Computed values

orthorhombic MoIr₂ (No. 63) by r2SCAN → absorption of a small sphere in water (400 to 700 nm) 6.6 μm²/μm³, absorption of a small sphere in water (700 to 1350 nm) 3.4 μm²/μm³
hexagonal EuIn₂As₂ (No. 194) by r²SCAN+rVV10 → absorption of a small sphere in water (400 to 700 nm) 4.5 μm²/μm³, absorption of a small sphere in water (700 to 1350 nm) 2.8 μm²/μm³
cubic tin telluride (No. 221) by r²SCAN+rVV10 → absorption of a small sphere in water (400 to 700 nm) 6.6 μm²/μm³, absorption of a small sphere in water (700 to 1350 nm) 6.9 μm²/μm³
trigonal Sr₃Mn₂ScO₉ (No. 164) by r²SCAN+U → absorption of a small sphere in water (400 to 700 nm) 5.7 μm²/μm³, absorption of a small sphere in water (700 to 1350 nm) 2.2 μm²/μm³